Simulation summary

With DFT-r2SCAN, we obtain for monoclinic LiLu2AgMg8S12 (C2) a ρ of 3.93 g/cm^3, an energy above the convex hull of competing phases of 17 meV atom⁻¹ and a cohesive energy of the solid of 4.28 eV/atom.